Relaxed structures from a DFT study of Sc on Hf's site in free-standing monolayer 1T-HfS2

They can include metastable forms and reference structures, such as a clean host or a free molecule. Learned potentials proposed many of the starting structures, and made any amorphous part.

A slab (Hf35S72Sc, net moment 1 μB), relaxed in HSE06:
108
Lattice="21.8967 0 0 -10.9484 18.9631 0 0 0 19" pbc="T T F"
S 1.857 1.071 8.065
S 5.483 1.051 8.065
S 9.126 1.05 8.064
S 12.771 1.05 8.063
S 16.414 1.051 8.065
S 20.04 1.071 8.065
S 0 4.226 8.061
S 3.653 4.223 8.063
S 7.301 4.216 8.057
S 10.948 4.214 8.057
S 14.595 4.216 8.057
S 18.244 4.223 8.063
S -1.822 7.38 8.069
S 1.822 7.38 8.069
S 5.474 7.38 8.064
S 9.123 7.376 8.058
S 12.774 7.376 8.058
S 16.423 7.38 8.063
S -3.647 10.538 8.071
S 0 10.538 8.074
S 3.647 10.538 8.071
S 7.296 10.535 8.066
S 10.948 10.533 8.061
S 14.601 10.535 8.066
S -5.47 13.696 8.073
S -1.824 13.695 8.075
S 1.824 13.695 8.075
S 5.47 13.696 8.073
S 9.118 13.688 8.069
S 12.779 13.688 8.069
S -7.29 16.849 8.066
S 7.291 16.849 8.066
S 10.949 16.817 8.068
S -3.648 16.851 8.072
S 0 16.852 8.07
S 3.648 16.851 8.072
Sc 0 0.001 9.503
Hf 3.61 0.001 9.502
Hf 7.285 0.001 9.5
Hf 10.949 0.002 9.499
Hf 14.613 0.001 9.5
Hf 18.287 0.002 9.502
Hf -1.805 3.129 9.499
Hf 1.805 3.128 9.499
Hf 5.463 3.155 9.487
Hf 9.12 3.158 9.49
Hf 12.777 3.158 9.49
Hf 16.434 3.155 9.486
Hf -3.642 6.31 9.498
Hf 0 6.311 9.509
Hf 3.642 6.31 9.498
Hf 7.295 6.32 9.491
Hf 10.949 6.321 9.489
Hf 14.602 6.32 9.491
Hf -5.474 9.483 9.5
Hf -1.825 9.48 9.507
Hf 1.826 9.48 9.507
Hf 5.474 9.483 9.5
Hf 9.123 9.486 9.493
Hf 12.774 9.487 9.493
Hf -3.654 12.646 9.51
Hf 0 12.645 9.51
Hf 3.654 12.646 9.51
Hf -7.306 12.655 9.504
Hf 7.306 12.655 9.504
Hf 10.948 12.655 9.493
Hf -9.143 15.836 9.506
Hf -5.485 15.811 9.515
Hf -1.828 15.808 9.509
Hf 1.828 15.807 9.509
Hf 5.485 15.811 9.515
Hf 9.143 15.837 9.506
S 3.66 2.117 10.937
S 7.302 2.115 10.928
S 10.949 2.114 10.928
S 14.595 2.115 10.928
S 18.238 2.117 10.937
S 0 2.15 10.937
S -1.83 5.279 10.934
S 1.83 5.279 10.934
S 5.479 5.27 10.928
S 9.125 5.271 10.924
S 12.772 5.27 10.924
S 16.418 5.27 10.928
S -3.652 8.431 10.935
S 0 8.433 10.94
S 3.653 8.431 10.935
S 7.302 8.428 10.93
S 10.949 8.427 10.926
S 14.596 8.428 10.93
S -5.474 11.586 10.938
S -1.824 11.59 10.942
S 1.825 11.59 10.942
S 5.474 11.586 10.938
S 9.126 11.585 10.933
S 12.771 11.584 10.933
S -7.294 14.742 10.94
S -3.646 14.75 10.943
S 3.646 14.75 10.943
S 7.295 14.742 10.94
S 10.949 14.738 10.942
S 0 14.752 10.942
S -9.091 17.894 10.94
S -5.463 17.914 10.937
S -1.821 17.915 10.935
S 1.822 17.915 10.935
S 5.464 17.914 10.937
S 9.091 17.894 10.94

A slab (Hf35S72Sc, charge -1), relaxed in r2SCAN+rVV10:
108
Lattice="21.7999 0 0 -10.8999 18.8793 0 0 0 19" pbc="T T F"
S 7.268 4.196 8.048
S 10.901 4.193 8.045
S 14.533 4.196 8.049
S 9.082 7.342 8.044
S 12.719 7.342 8.045
S 10.901 10.487 8.046
S 5.459 1.047 8.06
S 9.087 1.043 8.058
S 12.714 1.043 8.059
S 16.34 1.046 8.061
S 1.85 1.068 8.06
S 19.95 1.068 8.06
S 0.001 4.21 8.065
S 3.636 4.206 8.061
S 18.164 4.207 8.062
S -1.811 7.348 8.076
S 1.811 7.348 8.075
S 5.446 7.348 8.058
S 16.355 7.347 8.06
S -3.626 10.491 8.074
S 0 10.491 8.082
S 3.626 10.492 8.073
S 7.259 10.489 8.056
S 14.541 10.489 8.058
S -5.441 13.635 8.072
S -1.814 13.633 8.08
S 1.814 13.633 8.08
S 5.442 13.636 8.072
S 9.076 13.627 8.059
S 12.724 13.629 8.06
S 10.9 16.743 8.059
S -7.255 16.775 8.063
S -3.63 16.774 8.072
S 0 16.775 8.072
S 3.63 16.775 8.072
S 7.255 16.775 8.062
Hf 3.594 0 9.503
Hf 7.253 0 9.5
Hf 10.9 0 9.5
Hf 14.547 0 9.502
Hf 18.205 0.002 9.502
Hf -1.797 3.112 9.502
Hf 1.795 3.112 9.502
Hf 5.437 3.139 9.485
Hf 9.079 3.144 9.484
Hf 12.72 3.143 9.485
Hf 16.36 3.142 9.484
Hf -3.626 6.28 9.504
Hf 0 6.279 9.525
Hf 3.627 6.28 9.501
Hf 7.262 6.291 9.483
Hf 10.9 6.293 9.478
Hf 14.538 6.292 9.485
Hf -5.449 9.439 9.501
Hf -1.817 9.434 9.519
Hf 1.818 9.434 9.517
Hf 5.45 9.439 9.5
Hf 9.083 9.444 9.481
Hf 12.718 9.445 9.483
Hf -7.273 12.598 9.501
Hf -3.637 12.588 9.516
Hf 0 12.586 9.521
Hf 3.638 12.588 9.515
Hf 7.274 12.598 9.498
Hf 10.899 12.599 9.482
Hf -5.461 15.74 9.518
Hf -1.82 15.735 9.515
Hf 1.82 15.735 9.515
Hf 5.461 15.74 9.518
Hf -9.103 15.764 9.501
Hf 9.1 15.767 9.502
Sc -10.899 18.877 9.501
S 0 2.136 10.944
S 3.645 2.104 10.941
S 7.272 2.104 10.929
S 10.9 2.105 10.928
S 14.529 2.105 10.93
S 18.156 2.104 10.941
S 5.46 5.245 10.929
S 9.086 5.246 10.919
S 12.714 5.246 10.919
S 16.34 5.244 10.931
S -1.825 5.25 10.945
S 1.826 5.251 10.945
S -3.64 8.391 10.945
S 3.641 8.391 10.943
S 7.274 8.387 10.926
S 10.9 8.388 10.918
S 14.527 8.387 10.928
S -5.454 11.533 10.943
S 5.454 11.532 10.941
S 9.087 11.529 10.927
S 12.713 11.529 10.928
S -7.264 14.673 10.942
S 7.265 14.673 10.941
S 10.9 14.67 10.939
S -9.051 17.812 10.944
S -5.439 17.834 10.942
S -1.814 17.836 10.941
S 1.813 17.836 10.942
S 5.44 17.833 10.943
S 9.05 17.81 10.944
S 0 8.395 10.956
S -1.818 11.537 10.955
S 1.819 11.537 10.955
S -3.631 14.683 10.952
S 0 14.686 10.954
S 3.631 14.683 10.952

A slab (Hf35S72Sc, charge -1), relaxed in HSE06:
108
Lattice="21.8967 0 0 -10.9484 18.9631 0 0 0 19" pbc="T T F"
S 1.858 1.073 8.063
S 5.484 1.054 8.066
S 9.126 1.054 8.068
S 12.77 1.054 8.067
S 16.413 1.054 8.066
S 20.039 1.073 8.065
S 0 4.223 8.063
S 3.653 4.222 8.068
S 7.302 4.216 8.068
S 10.947 4.215 8.07
S 14.594 4.217 8.066
S 18.244 4.222 8.067
S -1.823 7.376 8.066
S 1.823 7.376 8.066
S 5.476 7.376 8.07
S 9.124 7.374 8.071
S 12.772 7.374 8.07
S 16.421 7.377 8.068
S -3.649 10.536 8.064
S 0 10.534 8.063
S 3.649 10.535 8.064
S 7.298 10.532 8.068
S 10.948 10.53 8.065
S 14.599 10.533 8.067
S -5.47 13.697 8.066
S -1.825 13.696 8.064
S 1.825 13.695 8.063
S 5.471 13.696 8.065
S 9.118 13.688 8.064
S 12.779 13.688 8.065
S 10.948 16.818 8.062
S -7.289 16.851 8.061
S -3.648 16.854 8.067
S 0 16.855 8.064
S 3.648 16.854 8.065
S 7.29 16.853 8.06
Sc 0.001 -0.002 9.496
Hf 3.61 -0.001 9.5
Hf 7.285 0 9.5
Hf 10.949 0 9.499
Hf 14.613 0.001 9.498
Hf 18.287 0.001 9.501
Hf -1.804 3.125 9.503
Hf 1.803 3.125 9.502
Hf 5.461 3.153 9.493
Hf 9.119 3.158 9.501
Hf 12.776 3.157 9.499
Hf 16.433 3.155 9.491
Hf -3.641 6.307 9.5
Hf 0 6.307 9.508
Hf 3.642 6.307 9.501
Hf 7.294 6.319 9.503
Hf 10.948 6.321 9.505
Hf 14.602 6.32 9.5
Hf -5.474 9.481 9.5
Hf -1.826 9.476 9.499
Hf 1.826 9.476 9.499
Hf 5.474 9.481 9.501
Hf 9.123 9.486 9.501
Hf 12.774 9.487 9.499
Hf -3.654 12.643 9.5
Hf 0 12.641 9.495
Hf 3.654 12.643 9.498
Hf -7.306 12.655 9.499
Hf 7.307 12.655 9.499
Hf 10.948 12.656 9.489
Hf -9.144 15.837 9.499
Hf -5.485 15.809 9.509
Hf -1.828 15.806 9.5
Hf 1.828 15.806 9.498
Hf 5.485 15.81 9.507
Hf 9.141 15.838 9.499
S 0 2.142 10.938
S 3.658 2.111 10.939
S 7.3 2.109 10.934
S 10.949 2.108 10.935
S 14.596 2.11 10.932
S 18.238 2.112 10.94
S -1.829 5.277 10.935
S 1.829 5.276 10.935
S 5.477 5.267 10.935
S 9.124 5.267 10.938
S 12.773 5.267 10.936
S 16.419 5.267 10.933
S -3.651 8.431 10.932
S 0 8.433 10.933
S 3.651 8.431 10.933
S 7.3 8.428 10.937
S 10.948 8.429 10.936
S 14.597 8.428 10.935
S -5.473 11.587 10.932
S -1.823 11.589 10.93
S 1.824 11.589 10.929
S 5.473 11.587 10.932
S 9.126 11.587 10.933
S 12.771 11.587 10.932
S -7.294 14.741 10.933
S -3.645 14.747 10.934
S 0.001 14.748 10.929
S 3.646 14.747 10.932
S 7.294 14.741 10.932
S 10.948 14.739 10.936
S -9.091 17.89 10.936
S -5.465 17.91 10.934
S -1.822 17.909 10.932
S 1.822 17.909 10.931
S 5.464 17.909 10.933
S 9.091 17.891 10.936

A slab (Hf35S72Sc, charge -2, net moment 1 μB), relaxed in r2SCAN+rVV10:
108
Lattice="21.7999 0 0 -10.8999 18.8793 0 0 0 19" pbc="T T F"
S 5.459 1.047 8.059
S 9.086 1.047 8.055
S 12.712 1.047 8.061
S 16.338 1.048 8.059
S 1.85 1.069 8.054
S 19.949 1.068 8.059
S -0.002 4.207 8.059
S 3.637 4.206 8.054
S 7.268 4.198 8.054
S 10.899 4.196 8.05
S 14.528 4.198 8.057
S 18.161 4.206 8.059
S -1.815 7.347 8.062
S 1.812 7.347 8.065
S 5.449 7.347 8.053
S 9.082 7.343 8.056
S 12.716 7.342 8.052
S 16.349 7.346 8.062
S -3.632 10.491 8.065
S 0 10.49 8.062
S 3.628 10.492 8.066
S 7.263 10.487 8.055
S 10.899 10.485 8.057
S 14.535 10.486 8.058
S -5.445 13.634 8.062
S -1.817 13.635 8.068
S 1.815 13.634 8.063
S 5.443 13.636 8.068
S 9.075 13.626 8.058
S 12.722 13.628 8.061
S 10.898 16.742 8.056
S -7.258 16.776 8.059
S -3.631 16.777 8.061
S -0.002 16.778 8.065
S 3.63 16.776 8.063
S 7.255 16.776 8.061
Sc 0 0 9.501
Hf 3.599 0.001 9.498
Hf 7.257 0.002 9.498
Hf 10.9 0 9.5
Hf 14.544 -0.002 9.502
Hf 18.201 0 9.501
Hf -1.797 3.116 9.5
Hf 1.802 3.117 9.498
Hf 5.443 3.143 9.484
Hf 9.081 3.146 9.492
Hf 12.717 3.144 9.495
Hf 16.358 3.141 9.49
Hf -3.626 6.283 9.5
Hf 0.003 6.284 9.511
Hf 3.63 6.285 9.498
Hf 7.262 6.293 9.493
Hf 10.897 6.293 9.494
Hf 14.534 6.293 9.495
Hf -5.45 9.44 9.5
Hf -1.815 9.438 9.506
Hf 1.82 9.437 9.506
Hf 5.45 9.44 9.5
Hf 9.08 9.443 9.495
Hf 12.715 9.442 9.494
Hf -7.273 12.597 9.499
Hf -3.634 12.587 9.505
Hf 0.003 12.587 9.506
Hf 3.638 12.586 9.508
Hf 7.27 12.594 9.502
Hf 10.897 12.596 9.489
Hf -5.458 15.739 9.51
Hf -1.817 15.736 9.505
Hf 1.819 15.734 9.508
Hf 5.457 15.737 9.515
Hf -9.103 15.764 9.499
Hf 9.098 15.762 9.501
S 0.002 2.138 10.943
S 3.645 2.104 10.938
S 7.27 2.103 10.937
S 10.902 2.101 10.935
S 14.531 2.103 10.939
S 18.158 2.104 10.94
S 5.457 5.243 10.932
S 9.085 5.246 10.938
S 12.718 5.245 10.932
S 16.346 5.245 10.938
S -1.822 5.252 10.938
S 1.825 5.254 10.942
S -3.635 8.393 10.943
S 0.002 8.394 10.943
S 3.638 8.393 10.945
S 7.272 8.388 10.935
S 10.9 8.39 10.938
S 14.532 8.389 10.935
S -5.448 11.534 10.938
S -1.815 11.538 10.949
S 1.818 11.537 10.944
S 5.451 11.533 10.948
S 9.088 11.533 10.935
S 12.715 11.533 10.938
S -7.261 14.675 10.94
S -3.628 14.682 10.943
S 0.001 14.684 10.95
S 3.632 14.683 10.947
S 7.264 14.674 10.945
S 10.903 14.673 10.94
S -9.048 17.812 10.941
S -5.438 17.832 10.941
S -1.812 17.833 10.939
S 1.814 17.833 10.945
S 5.442 17.833 10.941
S 9.05 17.811 10.945

A slab (Hf35S72Sc, charge +1, net moment 2 μB), relaxed in HSE06:
108
Lattice="21.8967 0 0 -10.9484 18.9631 0 0 0 19" pbc="T T F"
S 1.857 1.073 8.063
S 5.484 1.053 8.063
S 9.126 1.052 8.063
S 12.771 1.052 8.064
S 16.414 1.053 8.066
S 20.039 1.073 8.065
S -0.001 4.224 8.064
S 3.653 4.222 8.065
S 7.301 4.215 8.06
S 10.949 4.213 8.06
S 14.596 4.215 8.061
S 18.243 4.222 8.067
S -1.823 7.378 8.07
S 1.822 7.378 8.069
S 5.474 7.377 8.064
S 9.123 7.374 8.06
S 12.774 7.374 8.06
S 16.423 7.377 8.066
S -3.647 10.536 8.068
S 0 10.536 8.071
S 3.647 10.536 8.067
S 7.296 10.533 8.063
S 10.949 10.532 8.058
S 14.601 10.533 8.064
S -5.47 13.695 8.066
S -1.824 13.695 8.069
S 1.824 13.695 8.069
S 5.47 13.695 8.067
S 9.118 13.688 8.062
S 12.778 13.688 8.063
S 10.948 16.818 8.062
S -7.289 16.851 8.06
S -3.647 16.852 8.066
S 0 16.854 8.066
S 3.647 16.853 8.067
S 7.289 16.851 8.061
Sc 0.001 -0.001 9.498
Hf 3.613 0 9.499
Hf 7.286 0 9.498
Hf 10.948 0 9.499
Hf 14.611 0 9.5
Hf 18.284 0 9.502
Hf -1.806 3.128 9.504
Hf 1.805 3.128 9.502
Hf 5.463 3.154 9.49
Hf 9.12 3.158 9.494
Hf 12.776 3.158 9.495
Hf 16.432 3.155 9.493
Hf -3.642 6.309 9.502
Hf 0 6.31 9.512
Hf 3.643 6.309 9.501
Hf 7.295 6.319 9.494
Hf 10.948 6.321 9.493
Hf 14.602 6.32 9.495
Hf -5.474 9.481 9.5
Hf -1.825 9.478 9.506
Hf 1.825 9.478 9.505
Hf 5.474 9.481 9.499
Hf 9.123 9.485 9.493
Hf 12.774 9.485 9.493
Hf -3.653 12.643 9.504
Hf 0 12.642 9.505
Hf 3.653 12.643 9.504
Hf -7.305 12.653 9.498
Hf 7.306 12.653 9.498
Hf 10.948 12.654 9.488
Hf -9.142 15.834 9.499
Hf -5.484 15.808 9.507
Hf -1.828 15.805 9.503
Hf 1.828 15.805 9.504
Hf 5.484 15.808 9.508
Hf 9.141 15.835 9.499
S 0.001 2.144 10.939
S 3.659 2.112 10.939
S 7.301 2.11 10.931
S 10.948 2.109 10.931
S 14.595 2.11 10.933
S 18.237 2.112 10.942
S -1.83 5.276 10.938
S 1.83 5.275 10.937
S 5.479 5.267 10.932
S 9.125 5.268 10.928
S 12.771 5.268 10.929
S 16.418 5.268 10.934
S -3.652 8.43 10.937
S 0 8.432 10.941
S 3.652 8.43 10.935
S 7.301 8.427 10.931
S 10.948 8.427 10.928
S 14.595 8.427 10.932
S -5.474 11.586 10.934
S -1.825 11.589 10.939
S 1.825 11.589 10.938
S 5.474 11.586 10.934
S 9.125 11.584 10.93
S 12.771 11.585 10.93
S -7.294 14.741 10.934
S -3.647 14.748 10.938
S 0 14.749 10.938
S 3.646 14.747 10.938
S 7.294 14.74 10.934
S 10.948 14.738 10.937
S -9.09 17.89 10.936
S -5.465 17.91 10.934
S -1.822 17.911 10.934
S 1.822 17.911 10.934
S 5.464 17.909 10.936
S 9.091 17.89 10.937

A slab (Hf35S72Sc, net moment 1 μB), relaxed in HSE06:
108
Lattice="21.8967 0 0 -10.9484 18.9631 0 0 0 19" pbc="T T F"
S 1.625 0.268 7.915
S 5.47 7.368 7.919
S 3.641 10.542 7.935
S 7.304 10.546 7.924
S 11.528 17.42 7.917
S 5.413 1.002 8.027
S 9.125 1.046 7.977
S 12.791 1.055 8.033
S 7.263 4.193 7.968
S 10.948 4.207 7.981
S -1.855 7.353 8.01
S 1.788 7.359 7.983
S 9.118 7.38 7.96
S 12.779 7.38 7.983
S 16.428 7.359 8.031
S -3.653 10.523 7.99
S -0.019 10.533 7.952
S 14.603 10.539 7.98
S 10.949 10.579 7.975
S -5.443 13.687 8.011
S -1.822 13.694 7.985
S 1.819 13.714 7.956
S 5.471 13.736 7.992
S 12.785 13.773 8.034
S -3.626 16.831 8.009
S 0.01 16.864 7.992
S 3.654 16.892 8.017
S 16.457 1.044 8.126
S 3.518 4.164 8.07
S 14.619 4.202 8.052
S 18.27 4.187 8.122
S 9.101 13.835 8.081
S -7.164 16.777 8.079
S 0.031 4.164 8.16
S 7.358 16.852 8.169
S 20.098 1.036 8.279
Hf 10.958 0.006 9.439
Hf 5.451 3.143 9.405
Hf 9.111 3.163 9.407
Hf 7.303 6.314 9.392
Hf 10.94 6.326 9.4
Hf -0.068 6.393 9.448
Hf 3.686 6.381 9.365
Hf -1.836 9.504 9.426
Hf 1.821 9.494 9.367
Hf 5.47 9.484 9.367
Hf 9.131 9.482 9.398
Hf 12.764 9.491 9.413
Hf 16.422 9.47 9.439
Hf -7.274 12.616 9.414
Hf -3.625 12.623 9.428
Hf 0.012 12.635 9.395
Hf 3.637 12.639 9.372
Hf 7.265 12.58 9.375
Hf 10.952 12.671 9.415
Hf -1.796 15.791 9.428
Hf 1.8 15.801 9.432
Hf -3.615 18.955 9.409
Hf 14.593 0.021 9.517
Hf 12.757 3.171 9.454
Hf 16.413 3.166 9.534
Hf 14.581 6.329 9.454
Hf 18.226 6.314 9.512
Hf -5.39 15.754 9.51
Hf 5.378 15.825 9.459
Hf 18.259 0.014 9.619
Hf 20.066 3.143 9.613
Hf -8.985 15.811 9.557
Hf -7.237 18.839 9.553
Hf 1.787 3.421 9.763
Hf 8.879 15.704 9.773
Sc 21.877 0.012 9.882
S 3.607 2.055 10.839
S 7.278 2.107 10.842
S 5.465 5.272 10.815
S 9.105 5.273 10.838
S 3.657 8.444 10.82
S 7.29 8.431 10.803
S 10.934 8.439 10.842
S 1.838 11.579 10.82
S 5.463 11.571 10.826
S 9.115 11.593 10.824
S 12.764 11.606 10.849
S 10.974 14.814 10.847
S 10.919 2.116 10.863
S 14.558 2.122 10.939
S 12.743 5.285 10.869
S 16.392 5.296 10.937
S 14.577 8.448 10.865
S -3.65 8.462 10.891
S 0.017 8.464 10.858
S -5.469 11.584 10.863
S -1.795 11.579 10.865
S -7.22 14.697 10.931
S -3.562 14.698 10.903
S 0.021 14.727 10.868
S 3.625 14.716 10.865
S -5.389 17.869 10.928
S -1.82 17.908 10.861
S 1.793 17.895 10.894
S 18.212 2.129 11.037
S -1.825 5.339 10.954
S 1.846 5.445 11.003
S 7.156 14.642 11.014
S 5.412 17.876 10.962
S 0.047 2.213 11.079
S -8.979 17.828 11.064
S 9.057 17.818 11.085

A slab (Hf35S72Sc, charge +1), relaxed in rev-vdW-DF2:
108
Lattice="21.7761 0 0 -10.888 18.8586 0 0 0 19" pbc="T T F"
S 7.22 4.158 7.95
S 1.778 7.301 7.92
S 5.447 7.314 7.878
S 9.073 7.334 7.925
S -0.026 10.474 7.895
S 3.629 10.477 7.861
S 7.277 10.485 7.879
S 10.898 10.526 7.95
S -1.825 13.626 7.943
S 1.805 13.645 7.896
S 5.453 13.668 7.921
S 1.605 0.303 7.979
S 5.363 0.988 8.04
S 9.062 1.037 7.963
S 12.718 1.05 7.998
S 10.884 4.18 7.96
S 14.541 4.177 8.021
S -1.85 7.302 7.967
S 12.71 7.343 7.96
S 16.337 7.319 7.997
S -3.639 10.469 7.95
S 14.52 10.492 7.962
S -5.423 13.628 8.004
S 12.713 13.721 8.04
S -3.625 16.741 8.004
S 0.002 16.775 7.952
S 3.638 16.809 7.969
S 11.425 17.314 7.981
S 16.377 1.04 8.101
S 0.033 4.107 8.144
S 3.493 4.107 8.057
S 18.176 4.155 8.101
S 9.077 13.777 8.054
S -7.142 16.695 8.109
S 7.344 16.778 8.141
S 20.001 1.025 8.292
Hf 3.662 6.327 9.318
Hf 1.806 9.437 9.307
Hf 5.439 9.432 9.317
Hf 7.239 12.524 9.319
Hf 0.008 12.568 9.346
Hf 3.618 12.575 9.308
Hf 10.899 0.006 9.423
Hf 5.424 3.12 9.418
Hf 9.06 3.138 9.405
Hf 12.691 3.151 9.435
Hf -0.07 6.347 9.408
Hf 7.267 6.273 9.375
Hf 10.886 6.287 9.381
Hf 14.505 6.292 9.435
Hf 9.088 9.429 9.376
Hf 12.7 9.443 9.405
Hf 16.332 9.417 9.422
Hf -1.834 9.45 9.387
Hf -7.233 12.553 9.416
Hf -3.615 12.563 9.415
Hf 10.897 12.601 9.418
Hf -1.8 15.708 9.416
Hf 1.786 15.722 9.389
Hf 5.356 15.745 9.409
Hf -3.601 18.846 9.417
Hf 14.52 0.025 9.495
Hf 16.324 3.148 9.523
Hf 18.126 6.271 9.493
Hf -5.381 15.679 9.543
Hf 18.16 0.017 9.627
Hf 19.952 3.123 9.628
Hf -8.955 15.727 9.613
Hf -7.209 18.75 9.612
Hf 1.773 3.376 9.775
Hf 8.853 15.636 9.766
Sc 21.751 0.016 9.966
S 9.054 5.248 10.834
S 5.426 5.26 10.815
S 0.025 8.419 10.825
S 3.632 8.399 10.772
S 7.236 8.395 10.786
S 10.87 8.393 10.834
S -1.772 11.511 10.838
S 1.832 11.514 10.775
S 5.43 11.514 10.773
S 9.046 11.529 10.815
S 0.033 14.637 10.839
S 3.61 14.627 10.827
S 3.6 2.06 10.9
S 7.244 2.097 10.862
S 10.861 2.1 10.868
S 14.473 2.106 10.935
S 12.671 5.257 10.868
S 16.301 5.271 10.934
S -3.623 8.422 10.876
S 14.5 8.402 10.867
S -5.433 11.52 10.87
S 12.694 11.537 10.862
S -3.528 14.609 10.917
S 10.904 14.71 10.9
S -1.806 17.804 10.872
S 1.783 17.785 10.877
S -1.812 5.331 10.956
S 1.837 5.421 10.985
S -7.177 14.607 10.973
S 7.115 14.56 10.982
S -5.351 17.771 10.973
S 5.366 17.763 10.957
S 18.096 2.124 11.058
S 0.03 2.223 11.137
S -8.936 17.732 11.139
S 8.979 17.72 11.133

A slab (Hf63S128Sc, charge +1), relaxed in r2SCAN+rVV10:
192
Lattice="29.0665 0 0 -14.5333 25.1724 0 0 0 19" pbc="T T F"
S 12.714 1.044 7.947
S 10.883 4.177 7.93
S 14.537 4.191 7.95
S 5.435 7.318 7.901
S 9.068 7.321 7.902
S 12.718 7.335 7.915
S -0.031 10.472 7.929
S 3.62 10.476 7.884
S 7.264 10.479 7.869
S 10.904 10.488 7.888
S 14.541 10.493 7.919
S -5.456 13.625 7.949
S -1.832 13.626 7.918
S 1.803 13.632 7.879
S 5.448 13.636 7.863
S 9.091 13.643 7.872
S 12.728 13.659 7.908
S 16.358 13.659 7.939
S -3.637 16.779 7.935
S -0.007 16.784 7.899
S 3.629 16.793 7.878
S 7.272 16.799 7.885
S 10.915 16.806 7.906
S -1.818 19.93 7.932
S 1.816 19.944 7.915
S 5.451 19.962 7.928
S 0.005 23.083 7.942
S 1.607 0.287 7.975
S 5.377 0.987 8.047
S 9.068 1.028 7.959
S 16.361 1.055 7.973
S 20.009 1.058 8.045
S 7.217 4.157 7.95
S 18.184 4.192 8.002
S -1.853 7.312 8.024
S 1.771 7.311 7.973
S 16.36 7.338 7.956
S 19.996 7.331 8.005
S 23.621 7.317 8.048
S -3.65 10.468 7.971
S 18.174 10.489 7.956
S 21.8 10.477 7.981
S 19.987 13.639 7.957
S -7.26 16.78 7.968
S 14.543 16.842 7.959
S 18.177 16.804 7.968
S -9.049 19.927 8.028
S -5.443 19.922 7.978
S 9.089 19.981 7.975
S -7.251 23.043 8.024
S -3.63 23.067 7.961
S 3.644 23.098 7.965
S 7.276 23.122 8.022
S 15.086 23.635 7.977
S 3.493 4.124 8.082
S 21.829 4.179 8.079
S 16.367 20.02 8.053
S 12.71 20.084 8.087
S -10.773 23 8.12
S 23.657 1.044 8.157
S 0.024 4.13 8.185
S 25.458 4.164 8.157
S 10.969 23.086 8.186
S 27.277 1.033 8.323
Hf 10.898 6.291 9.342
Hf 9.085 9.436 9.318
Hf 12.713 9.441 9.34
Hf 1.809 9.456 9.342
Hf 5.456 9.459 9.32
Hf -0.001 12.592 9.337
Hf 3.628 12.592 9.3
Hf 7.267 12.586 9.296
Hf 10.904 12.586 9.321
Hf 14.534 12.588 9.349
Hf -1.81 15.728 9.349
Hf 1.815 15.733 9.318
Hf 5.442 15.734 9.301
Hf 9.07 15.718 9.323
Hf 0.007 18.876 9.347
Hf 3.628 18.877 9.335
Hf 7.249 18.878 9.344
Hf 14.537 0.004 9.391
Hf 18.161 0.011 9.435
Hf 5.426 3.12 9.417
Hf 9.074 3.138 9.38
Hf 12.711 3.147 9.375
Hf 16.341 3.152 9.412
Hf 3.666 6.345 9.354
Hf 7.27 6.279 9.361
Hf 14.527 6.296 9.375
Hf 18.156 6.299 9.427
Hf 16.344 9.443 9.379
Hf 19.974 9.445 9.418
Hf 23.604 9.439 9.441
Hf -1.842 9.47 9.418
Hf -3.641 12.592 9.381
Hf 18.163 12.59 9.384
Hf 21.798 12.581 9.4
Hf -9.07 15.721 9.405
Hf -5.439 15.724 9.387
Hf 12.731 15.736 9.369
Hf 16.353 15.744 9.389
Hf 10.872 18.826 9.358
Hf -10.867 18.859 9.427
Hf -7.231 18.853 9.434
Hf -3.611 18.866 9.386
Hf 14.544 18.912 9.424
Hf -5.41 22.008 9.43
Hf -1.804 22.021 9.38
Hf 1.807 22.029 9.375
Hf 5.412 22.033 9.414
Hf -7.233 25.154 9.42
Hf -3.617 25.167 9.395
Hf 21.791 0.024 9.537
Hf 19.969 3.156 9.479
Hf 21.785 6.3 9.481
Hf 25.408 6.289 9.538
Hf -0.07 6.361 9.46
Hf -8.996 21.976 9.54
Hf 8.99 22.053 9.46
Hf 23.608 3.152 9.569
Hf -12.584 22.035 9.604
Hf -10.842 25.052 9.6
Hf 25.443 0.016 9.658
Hf 27.241 3.13 9.658
Hf 1.776 3.386 9.787
Hf 12.489 21.942 9.789
Sc 29.043 0.014 9.956
S 5.451 11.545 10.743
S 9.074 11.541 10.745
S 3.64 14.68 10.744
S 7.26 14.678 10.744
S 7.26 2.099 10.84
S 10.891 2.103 10.816
S 14.512 2.1 10.829
S 9.074 5.249 10.795
S 5.444 5.258 10.81
S 12.695 5.252 10.8
S 16.321 5.254 10.841
S 3.644 8.416 10.783
S 7.26 8.401 10.76
S 10.885 8.397 10.769
S 14.511 8.402 10.8
S 18.142 8.408 10.845
S 12.702 11.544 10.773
S 16.331 11.549 10.808
S -5.447 11.56 10.844
S -1.8 11.563 10.819
S 1.831 11.553 10.766
S 19.971 11.553 10.838
S -7.257 14.682 10.835
S -3.611 14.682 10.813
S 0.018 14.683 10.774
S 10.886 14.684 10.765
S 14.524 14.688 10.804
S 18.157 14.689 10.826
S -5.407 17.8 10.844
S -1.788 17.815 10.801
S 1.826 17.816 10.772
S 5.442 17.811 10.766
S 9.065 17.809 10.786
S 12.701 17.829 10.817
S 16.346 17.835 10.849
S -3.585 20.957 10.84
S 0.013 20.96 10.807
S 3.618 20.951 10.814
S -1.811 24.117 10.826
S 1.797 24.11 10.836
S 3.603 2.054 10.882
S 18.132 2.099 10.88
S 19.951 5.262 10.901
S -3.634 8.443 10.895
S 0.017 8.445 10.852
S 21.782 8.418 10.885
S -9.067 17.808 10.863
S -7.164 20.919 10.917
S 7.227 20.937 10.851
S 14.556 21.027 10.887
S -5.422 24.123 10.855
S 5.403 24.098 10.891
S 21.757 2.106 10.969
S -1.814 5.331 10.986
S 23.588 5.277 10.97
S 1.842 5.42 11.005
S -10.815 20.914 10.962
S 10.76 20.869 11.008
S -8.986 24.084 10.958
S 9.009 24.078 10.986
S 25.393 2.122 11.083
S 0.043 2.215 11.136
S -12.568 24.039 11.123
S 12.636 24.029 11.137
